Computed values

* atomic H adsorbed on amorphous SiO2 with 2.1 OSiMe3 and 2.1 OH per nm², coverage 0.69 per nm², reacted: CH4 (with CH3 from the surface, unbound): RPBE-D3//r2SCAN+rVV10 (remark: not checked against measurements; one small patch, and a learned potential made the glass; the surface is metastable, as it has a lower form; other products may be lower) reaction energy for chemisorption from the gas, with reaction at the surface (negative = exothermic) -0.98 eV
* AlEt3 adsorbed on Si(100)-(2×1), with one Cl on each dimer atom, coverage 0.85 per nm², reacted: split into AlC4H10Cl (with Cl from the surface, unbound) and C2H5 (on Si), 1 Al-C bond opened: r2SCAN+rVV10 (remark: not checked against measurements; counts from the monomer, though the vapour can be largely dimers; other products may be lower) reaction energy for chemisorption from the gas, with reaction at the surface (negative = exothermic) -1.70 eV